Q: What does r²SCAN give for Cl on O's site in amorphous In-Zn oxide (In:Zn = 1:1) (at an O site originally bonded to Zn at 1.95 Å, In at 2.05 Å, In at 2.11 Å) (remark: a learned potential made the glass; not checked against measurements; one site in one model; includes a lasting rearrangement of the glass)?
A: The Fermi level, counted upwards from the conduction band minimum, at which the ion takes two electrons and parts into a neutral O vacancy and a distant ion (charge +1) is 0.97 eV.

Task: estimate the DD-PBE0 on HSE06 geometries result for the Fe$_{Al}$ defect in w-AlN (charge 0, spin 5/2, about C3v symmetry, nucleus: Al with 4 N at 1.88 to 1.90 Å, 3.12 Å from the atom with the most spin, mean of 9 alike) (remark: the isotropic part lacks core polarization).
Answer: ²⁷Al isotropic hyperfine coupling constant 2.88 MHz and ²⁷Al anisotropic hyperfine constant b (A∥ = a + 2b) 0.71 MHz